Computed values

DFT (r2SCAN) gives HfP4Zr3 in P3m1 a lattice constant a of 3.697 angstrom and a lattice parameter c of 12.52 angstrom. DFT (PBEsol) predicts that F_O in Al2CuO4 spinel (1 of 16 replaced) has a lattice constant a of 8.113 angstrom, a mean dopant-site bond length (CN = 4) of 2.116 angstrom and a relative change in volume per atom of 1.215 %. DFT (r2SCAN) predicts that Al3As5Ga3P in P1 has a lattice constant a of 3.988 angstrom, a b-axis length of 6.906 angstrom and a lattice parameter c of 10.55 angstrom. hybrid DFT (HSE06) predicts that BaLaNiO6Ru in I-4 has a lattice constant a of 5.573 angstrom, a lattice parameter c of 8.022 angstrom, a density ρ of 7.090 g/cc, a mean NN distance of 2.083 angstrom and a min. internuclear distance of 1.939 angstrom.